First-principles data

B2 nickel monoaluminide (space group Pm3̄m, no. 221) by LAK -> calculated bandgap 0.0 eV; vs expt.: band gap = 0 eV (CsCl structure, metallic, no gap)
GaInAg₂F₆ (space group C2/m, no. 12) by r²SCAN -> calculated density 6.204 g cm⁻³, cell length a 7.667 Å, b 7.479 Å, conventional unit cell angle β 115.3 degrees